Ga dangling bond (backed by three N) with added F near the interface of SiO2 on the polar faces of GaN, 0.6 Å deep in GaN, interface 1, Ga-face (0001) GaN/SiO2; hybrid DFT (HSE06) (remark: one site in one model; the site was built around H, so may be tight; a lower structure may be missing; an unsure charge correction; not checked against measurements); binding energy (positive if bound) relative to interstitial F 4.9 Å into the GaN (Fermi level at the VBM of GaN): -0.12 eV
bare Mo(110), reaction EtI → I* + C2H5* (EtI = iodoethane), 1.12 nm² cell, gas at 10 Pa; transition-state theory on optB88-vdW//r2SCAN+rVV10 (remark: r2SCAN+rVV10 missed its lab check on sticking probabilities; a lower path may exist; with estimated vibrations); log₁₀ of the net reaction rate per surface site (s⁻¹) at 150 °C, side reactions ignored: 4.3; log₁₀ of the net reaction rate per surface site (s⁻¹) at 250 °C, side reactions ignored: 4.3; log₁₀ of the net reaction rate per surface site (s⁻¹) at 350 °C, side reactions ignored: 4.2; log₁₀ of the net reaction rate per surface site (s⁻¹) at 450 °C, side reactions ignored: 4.2